{"formula": "Al(110) slab, initially bare, with N surface coverage of 17.8 atoms per square nanometre", "case": "reaction NH3(g) → N(surface) + 3/2 H2(g), periodic surface cell, 0.90 nm² in area", "xc": "r²SCAN+rVV10", "remark": "this method missed its lab check; a rebuilt layer, which a real surface needn't reach", "mean energy change of the reaction on going from zero to this coverage [eV]": -1.43}
{"formula": "hydroxylated monoclinic HfO2(-111), with 2.3 terminal OH and 2.3 bridging OH per nm², after replacing 3.1 OH per nm² by Cl", "case": "reaction OH(surface) + HCl(g) → Cl(surface) + H2O(g), 1.31 nm² cell", "xc": "rev-vdW-DF2//r²SCAN+rVV10", "remark": "not checked against measurements", "mean energy change of the reaction on going from zero to this coverage [eV]": -0.35, "coverage-averaged reaction energy, 1.5 nm⁻² → this coverage [eV]": -0.25}
{"formula": "NiAl (110) surface, bare before adsorption, with 4.3 × 10¹⁴ I atoms/cm² adsorbed", "case": "reaction 1/2 I2(g) → I(surface), periodic surface cell, 0.92 nm² in area", "xc": "RPBE//r²SCAN+rVV10", "remark": "r2SCAN+rVV10 missed its lab check", "mean energy change of the reaction on going from zero to this coverage [eV]": -1.09, "coverage-averaged reaction energy, 1.1 nm⁻² → this coverage [eV]": -1.10}
{"formula": "initially bare β-Si3N4(10-10), after replacing 1.5 N per nm² by 3 F each", "case": "reaction N(surface) + 3 HF(g) → 3 F(surface) + NH3(g), 1.32 nm² cell", "xc": "HSE06//r²SCAN+rVV10", "remark": "not checked against measurements; a rebuilt layer, which a real surface needn't reach", "mean energy change of the reaction on going from zero to this coverage [eV]": -7.54, "coverage-averaged reaction energy, 0.8 nm⁻² → this coverage [eV]": -6.34}